{"compound": "Zn2SSe", "space_group": "R3m", "system": "(11-20) surface, 3.9 Å film", "method": "LDA", "electron affinity [eV]": 3.30}
{"compound": "orthorhombic Al2Li3Pd3", "space_group": "#25", "system": "Ag at the Pd position (site 1 of 2), 1 of 12 replaced", "method": "LAK", "density of states within about 0.4 eV of the Fermi level [states/eV per atom]": 0.372}
{"compound": "orthorhombic PtPdSi2", "space_group": "#31", "method": "MACE-MPA-0 (machine-learned potential)", "formation energy [eV per atom]": -0.63}
{"compound": "trigonal In4TeSeS2", "space_group": "#156", "system": "Cl at the Te position, 1 of 4 replaced", "method": "PET-OMat-S (machine-learned potential)", "remark": "doubtful: it includes the strain energy of another functional's geometry", "substitution energy [eV]": -1.01}